Calculated properties

BaScIn2 (No. 123) / HSE / softest optical mode frequency at q = 0 (negative if unstable): 74.33 cm⁻¹
tungsten(VI) oxide (WO3) (No. 113), (001) in-plane biaxial strain of -1.5% / GGA-PBEsol (remark: doubtful: the cell's symmetry or starting geometry may have kept it from a lower structure) / softest optical mode frequency at q = 0 (negative if unstable): -153.7 cm⁻¹
K2CdCl2Br2 (No. 139), lattice parameters set to Rb2CdCl2Br2 values / r²SCAN / softest optical mode frequency at q = 0 (negative if unstable): 36.34 cm⁻¹ / orientationally averaged electronic relative permittivity εr,∞: 2.749 / direction-averaged n(0): 1.658 / signed birefringence (nε − nω): 0.009
Cu4Si (I4/m) / HSE / softest optical mode frequency at q = 0 (negative if unstable): 118.3 cm⁻¹
BeAg2GeS4 (No. 121) / GGA-PBEsol / softest optical mode frequency at q = 0 (negative if unstable): 51.90 cm⁻¹
GaAlSb2 (No. 160) / r²SCAN / softest optical mode frequency at q = 0 (negative if unstable): 46.68 cm⁻¹ / Tr(κL)/3 at 300 K: 41.35 W/(m K) / κL perpendicular to c at 300 K: 41.49 W/(m K) / lattice thermal conductivity in the c direction at 300 K: 41.08 W/(m K) / isotopically pure lattice thermal conductivity κ_pure at 300 K, averaged over x, y and z: 42.28 W/(m K)
Mg4RhCu (No. 97) / MACE-MPA-0 (machine-learned potential) / softest optical mode frequency at q = 0 (negative if unstable): 97.78 cm⁻¹
YCs2BiSeS3 (No. 6) / GGA-PBEsol / softest optical mode frequency at q = 0 (negative if unstable): 41.05 cm⁻¹ / orientationally averaged electronic relative permittivity εr,∞: 6.518 / direction-averaged n(0): 2.553